Simulation summary

1. Sn2GeSiO8 (Cmmm): DFT (PBEsol) theoretical width of the largest electronic gap close to E_F 1.398 eV, theoretical occupied-unoccupied gap 1.398 eV
2. layered hexagonal aluminium nitride, O_N, 1 of 24 replaced: hybrid DFT (HSE06) theoretical width of the largest electronic gap close to E_F 4.514 eV, theoretical occupied-unoccupied gap 0.000 eV [observed: undoped AlN (P63mc): band gap = 6.0 eV (direct)]
3. 4H-carborundum, N_C (site 2 of 2), 6.25% N doping: HSE03 theoretical width of the largest electronic gap close to E_F 2.051 eV, theoretical occupied-unoccupied gap 0.000 eV [observed: undoped SiC (4H, P63mc): band gap = 3.26 eV (indirect)]
4. In4GaAl2P7 (R3m): DFT (PBE) theoretical width of the largest electronic gap close to E_F 0.889 eV, theoretical occupied-unoccupied gap 0.889 eV